{"compound": "KLi(NO3)2", "space_group": "P-4", "method": "hybrid DFT (HSE06)", "calculated energy band gap [eV]": 5.31}
{"compound": "PtGeS", "space_group": "Pca2_1", "method": "DFT (r2SCAN)", "electronic dielectric constant": 15.82, "lowest optical phonon frequency at Γ [1/cm]": 110, "highest zone-centre vibrational frequency including the LO shift [1/cm]": 364}
{"compound": "TcBe2", "space_group": "Fd-3m", "method": "linear response in r²SCAN", "electron-phonon coupling constant λ (r2SCAN)": 0.48}
{"compound": "PdP4S4", "space_group": "P4_2/n", "method": "r²SCAN+rVV10", "net magnetic moment μ [μB per atom]": 0.00}
{"compound": "chalcopyrite zinc silicon phosphide", "space_group": "I-42d", "method": "r²SCAN+rVV10", "conduction-band density of states effective mass [m₀]": 0.48, "electron effective mass in the lightest direction [m₀]": 0.28, "electron effective mass in the heaviest direction [m₀]": 0.84, "interband spacing to the next-higher band at the electron band edge [eV]": 0.64, "hole DOS mass [m₀]": 0.51, "effective hole mass mh* along the direction of smallest mass [m₀]": 0.41, "measured": "electron mass 0.4 m_e (single crystal), hole mass 0.4 m_e"}
{"compound": "Li3SnSb3Te7", "space_group": "R3", "method": "DFT (r2SCAN)", "net magnetic moment μ [μB per atom]": 0.00}
{"compound": "cesium iodate (CsIO3)", "space_group": "I-43m", "method": "G0W0 from r²SCAN (with r²SCAN's spin-orbit coupling added)", "minimum vertical band gap from one-shot GW with spin-orbit coupling [eV]": 5.11, "calculated offset of the smallest direct gap above the band gap in G0W0 with SOC [eV]": 0.00}
{"compound": "Mg(SCN)2", "space_group": "C2/m", "method": "DFT (r2SCAN)", "remark": "without LO-TO splitting", "highest optical phonon frequency at Γ [1/cm]": 2190}
{"compound": "barium disilicide (BaSi2)", "space_group": "P6/mmm", "method": "DFT (r2SCAN)", "principal plasma energy ratio ħω_p,mid/ħω_p,max": 1}
{"compound": "ScRh2Pb", "space_group": "Fm-3m", "method": "DFT-PBEsol", "mass per unit volume [g cm⁻³]": 11.31, "total density of states (TDOS) at EF [per eV per atom]": 1.26}
{"compound": "CaIrSb", "space_group": "F-43m", "method": "DFT (r2SCAN)", "logarithmic moment ω_log of the Eliashberg spectral function at the r2SCAN level [meV]": 6.4, "clean-limit London penetration depth [nm]": 57, "r2SCAN superconducting coherence length in the clean limit [nm]": 54, "spread of SC gap Δ(k) over the FS, r2SCAN [%]": 20, "r2SCAN-calculated λ × mean-squared phonon energy [meV²]": 93}
{"compound": "Na3LiBe2F8", "space_group": "P21/c", "method": "DFT (r2SCAN)", "mass per unit volume [g cm⁻³]": 2.77, "formation energy ΔEcp relative to the most competing phases [meV/atom]": 6, "cohesive energy (E_coh) [eV atom⁻¹]": 4.66}